First-principles data

| Crystal | Case | Theory | Remark | Result |
|---|---|---|---|---|
| amorphous HfO$_{2}$ with 6.7 OH/nm² | reaction O-[C3H9Si]* + Hf(NO3)4 → O-Hf(NO3)3* + [C3H9Si]NO3 at a full inhibitor layer of (dimethylamino)trimethylsilane (bound by SiMe3(NMe2) + H* → SiC3H9* + C2H7N; 2.5 per nm²), less one molecule per cell,, A = 1.19 nm², P = 10 Pa | transition-state theory on r2SCAN+rVV10 | not checked against measurements; one patch of a glass that a learned potential made; with estimated vibrations | log10 of the net rate per site in s⁻¹, ignoring competing reactions (150 °C) -11.5; log10 of the net rate per site in s⁻¹, ignoring competing reactions (250 °C) -6.8; log10 of the net rate per site in s⁻¹, ignoring competing reactions (350 °C) -3.8 |
| bare TiN(100) | GaCl3 adsorbed on a full inhibitor layer of butanethiol (bound by BuSH → C4H9S* + ½ H2; 5.6 per nm²), 1.78 nm² cell | transition-state theory on optB88-vdW//r2SCAN+rVV10 | not checked against measurements; the reference layer relaxed to a lower form; with estimated vibrations | log10 of the rate constant of molecular desorption in s⁻¹ (150 °C) 11.9; log10 of the rate constant of molecular desorption in s⁻¹ (250 °C) 12.7 |